[HSE06 ΔSCF on r2SCAN+rVV10 geometries] OH-terminated m-HfO2(001) (7.6 bridging OH nm⁻²), C atom (in C4HF6; bonded to 2 F and C) of reacted hexafluorobutadiene (turned into C4HF6 (with H from the slab, on Hf and O)), adsorbate coverage of 0.95 per nm² (remark: its lab check passed, but had no case like this; other products may be lower; less sure, as electrons probably drifted into a level that the hole pulls down): binding energy Eb of the carbon 1s level with respect to the vacuum level of the surface without adsorbates (calibrated to one measured line) = 295.63 eV
[RPBE ΔSCF on r2SCAN+rVV10 geometries] bare Mo(110), C atom (bonded to 2 H, N and C; one of 4 alike) of intact adsorbed Hf(NEtMe)4, coverage 0.65 per nm² (remark: its lab check passed, but had no case like this): C 1s binding energy (referenced to the Fermi level, calibrated to one measured line) = 285.57 eV
[r2SCAN ΔSCF on r2SCAN+rVV10 geometries] OH-terminated m-ZrO2(001) (7.5 bridging OH nm⁻²), C atom (in C6H16HfN2; bonded to 3 H and N; one of 2 alike) of the adsorbed product of the step O-H* + O-Hf(NEtMe)3* → (O)2Hf(NEtMe)2* + HNEtMe (earlier: Hf(NEtMe)4 binds at O-H and loses NEtMe as HNEtMe), adsorbate coverage of 0.93 per nm² (remark: its lab check passed, but had no case like this; the product may have lower forms): binding energy Eb of the carbon 1s level with respect to the vacuum level of the surface without adsorbates (calibrated to one measured line) = 290.68 eV
[HSE06 ΔSCF on r2SCAN+rVV10 geometries] β-Si3N4 (0001) facet functionalized with NH2 at 6.0/nm² and NH at 6.0/nm², C atom (in C4H10O2Sb; bonded to 2 H, O and C; one of 2 alike) of the adsorbed product of the step N-H* + Sb(OEt)3 → N-Sb(OEt)2* + EtOH, adsorbate coverage of 0.67 per nm² (remark: its lab check passed, but had no case like this; the product may have lower forms; less sure, as electrons probably drifted into a level that the hole pulls down): binding energy Eb of the carbon 1s level with respect to the vacuum level of the surface without adsorbates (calibrated to one measured line) = 290.11 eV
[PBEsol ΔSCF on r2SCAN+rVV10 geometries] hydroxylated wurtzite ZnO(0001), with 5.6 bridging OH per nm², C atom (in C6H15InN; bonded to 2 H, C and In) of the adsorbed product of the step O-H* + InMe2(dmp) → O-InMe(dmp)* + CH4 (dmp = 3-dimethylaminopropyl), coverage 0.92 per nm² (remark: its lab check passed, but had no case like this; the slab has an unscreened polarization field; the slab's own field lowers the top's lines by roughly 0.2 eV against the substrate's; the product may have lower forms): binding energy Eb of the carbon 1s level with respect to the vacuum level of the surface without adsorbates (calibrated to one measured line) = 287.30 eV
[RPBE ΔSCF on r2SCAN+rVV10 geometries] pristine tantalum (110) substrate, C atom (in C4F2; bonded to F and 2 C, and to Ta of the surface) of reacted hexafluorobutadiene (split into 4 × F (on Ta) and C4F2 (on Ta)), adsorbate coverage of 0.81 per nm² (remark: its lab check passed, but had no case like this; other products may be lower): C 1s binding energy (referenced to the Fermi level, calibrated to one measured line) = 285.93 eV
[HSE06 ΔSCF on r2SCAN+rVV10 geometries] bare Ge(100), with buckled dimers (p(2×2)), C atom (in C5H5; bonded to H and 2 C; C-C 1.36 to 1.45 Å; one of 2 alike) of the adsorbed product of the step MgCp2 → Mg(C5H5)* + C5H5*, coverage 0.78 per nm² (remark: its lab check passed, but had no case like this; the product may have lower forms): binding energy Eb of the carbon 1s level with respect to the vacuum level of the surface without adsorbates (calibrated to one measured line) = 288.92 eV
[r2SCAN ΔSCF on r2SCAN+rVV10 geometries] pristine copper (111) substrate, C atom (in CO; bonded to O, and to 3 Cu of the surface) of the adsorbed product of the step CCTBA → CO* + C11H10Co2O5* (CCTBA dissociates at its Co-C bond), adsorbate coverage of 1.14 per nm² (remark: its lab check passed, but had no case like this; the product may have lower forms): C 1s binding energy (referenced to the Fermi level, calibrated to one measured line) = 285.62 eV
[HSE06 ΔSCF on r2SCAN+rVV10 geometries] clean AlN(10-10) surface, C atom (in C8H24N4Ta; bonded to 3 H and N; C-N 1.48 Å; one of 6 alike) of reacted Ta(NMe2)5 (split into C8H24N4Ta (on Al and N) and C2H6N (on Al)), adsorbate coverage of 0.59 per nm² (remark: its lab check passed, but had no case like this; other products may be lower): binding energy Eb of the carbon 1s level with respect to the vacuum level of the surface without adsorbates (calibrated to one measured line) = 291.23 eV
[r2SCAN ΔSCF on r2SCAN+rVV10 geometries] (101) face of alpha-cristobalite SiO2 carrying 4.9 hydroxyls per square nanometre as single silanols, C atom (in C9H17N2O3Zr; bonded to H, 2 C and Zr; C-C 1.38 to 1.42 Å, C-Zr 2.53 Å) of the adsorbed product of the step O-Zr(C5H5)(NMe2)2* + O3 → O-Zr(NMe2)2(C5H5O3)* (earlier: ZrCp(NMe2)3 binds at O-H and loses NMe2 as HNMe2), adsorbate coverage of 0.61 per nm² (remark: its lab check passed, but had no case like this; the product may have lower forms; less sure, as electrons probably drifted into a level that the hole pulls down): binding energy Eb of the carbon 1s level with respect to the vacuum level of the surface without adsorbates (calibrated to one measured line) = 291.04 eV
[r2SCAN ΔSCF on r2SCAN+rVV10 geometries] bare β-Ga2O3(010), C atom (in C2H6Al; bonded to 3 H and Al) of reacted AlMe3 (split into C2H6Al (on Ga and O) and CH3 (on Ga)), coverage 0.73 per nm² (remark: its lab check passed, but had no case like this; the surface is metastable, as it has a lower form; other products may be lower): binding energy Eb of the carbon 1s level with respect to the vacuum level of the surface without adsorbates (calibrated to one measured line) = 289.46 eV
[r2SCAN ΔSCF on r2SCAN+rVV10 geometries] hydroxylated anatase TiO2(001) surface (4.7 terminal OH/nm²), C atom (bonded to N and 2 C; C-N 1.37 Å, C-C 1.40 to 1.41 Å) of intact adsorbed benzotriazole, adsorbate coverage of 0.78 per nm² (remark: its lab check passed, but had no case like this; the real surface's full reconstruction is left out): binding energy Eb of the carbon 1s level with respect to the vacuum level of the surface without adsorbates (calibrated to one measured line) = 291.25 eV